LiCu3 [Pmm2]
functional: rMS-RPBEl
remark: doubtful
avg. Fermi velocity vF: 7.971 10⁵ m/s

rhombohedral Y₂TeSe [No. 160], uniaxially strained by +1.5% along [112̄0]
functional: r²SCAN
remark: doubtful
avg. Fermi velocity vF: 2.803 10⁵ m/s

Nb2C [P-3m1]
functional: GGA-PBEsol
remark: doubtful
avg. Fermi velocity vF: 2.759 10⁵ m/s

BaY [P-3m1]
functional: LDA
remark: doubtful
avg. Fermi velocity vF: 2.091 10⁵ m/s

hcp metallic rhodium [No. 194], at a pressure of 12 GPa
functional: r2SCAN+rVV10
remark: doubtful
avg. Fermi velocity vF: 4.198 10⁵ m/s

tetragonal intermetallic HfCu₂Zn [No. 123], constrained to the HfIr₂Zn lattice
functional: LDA
remark: doubtful
avg. Fermi velocity vF: 3.524 10⁵ m/s

orthorhombic intermetallic ScInSnAl [No. 47]
functional: revTPSS
remark: doubtful
avg. Fermi velocity vF: 5.972 10⁵ m/s

AgCu [Pm-3m]
functional: vdW-DF3-opt2
remark: doubtful
avg. Fermi velocity vF: 10.52 10⁵ m/s

orthorhombic intermetallic W₂RuCu [No. 65], constrained to the W₂RuPt lattice
functional: HSE
remark: doubtful
avg. Fermi velocity vF: 6.007 10⁵ m/s

tetragonal intermetallic AlLa₂Y [No. 119]
functional: HSE
avg. Fermi velocity vF: 3.225 10⁵ m/s

hexagonal intermetallic GaAg₃ [No. 187]
functional: r²SCAN
remark: doubtful
avg. Fermi velocity vF: 11.39 10⁵ m/s

orthorhombic copper monoselenide [No. 59], constrained to the CuTe lattice
functional: HSE12s
remark: doubtful
avg. Fermi velocity vF: 5.640 10⁵ m/s

L21 ZrAu₂In
functional: HSE
remark: doubtful
avg. Fermi velocity vF: 8.937 10⁵ m/s

tetragonal intermetallic MgZr₃ [No. 139]
functional: r²SCAN
remark: doubtful
avg. Fermi velocity vF: 2.450 10⁵ m/s

trigonal intermetallic SrLa [No. 164]
functional: WC
remark: doubtful
avg. Fermi velocity vF: 1.855 10⁵ m/s

La2CaAl [P4mm]
functional: r²SCAN
avg. Fermi velocity vF: 2.575 10⁵ m/s
orientationally averaged unscreened plasma frequency: 2.537 eV
Drude plasma frequency for light polarized in the basal plane: 2.888 eV
Drude plasma energy ħω_p along the c axis: 1.625 eV
ρ × λ (directional average): 26.67 10⁻¹⁶ Ω m²
ρλ perpendicular to the c-axis: 21.24 10⁻¹⁶ Ω m²

tetragonal intermetallic AuInAg₂ [No. 123]
functional: r²SCAN
remark: doubtful
avg. Fermi velocity vF: 10.12 10⁵ m/s

monoclinic AlSbAs₂ [No. 8]
functional: GGA-PBEsol
remark: doubtful
avg. Fermi velocity vF: 10.42 10⁵ m/s

hexagonal intermetallic YIr [No. 194]
functional: r²SCAN
avg. Fermi velocity vF: 3.426 10⁵ m/s

B2 iron monosilicide, +2% (110) biaxial strain, out-of-plane dimension fixed
functional: TPSS
remark: doubtful
avg. Fermi velocity vF: 1.655 10⁵ m/s

cubic lanthanum germanide (La₃Ge) [No. 221]
functional: mTASK
remark: doubtful
avg. Fermi velocity vF: 4.429 10⁵ m/s

tetragonal intermetallic In₂PtAg [No. 123]
functional: HSE
remark: doubtful
avg. Fermi velocity vF: 11.39 10⁵ m/s

orthorhombic LaInSiSn [No. 47], constrained to the LaInGaSn lattice
functional: GGA-PBEsol
remark: doubtful
avg. Fermi velocity vF: 6.840 10⁵ m/s

hexagonal intermetallic LaRuZn [No. 187]
functional: r²SCAN
remark: doubtful
avg. Fermi velocity vF: 3.437 10⁵ m/s
Drude plasma energy ħω_p along the c axis: 2.061 eV
ρ × λ parallel to the c axis: 46.99 10⁻¹⁶ Ω m²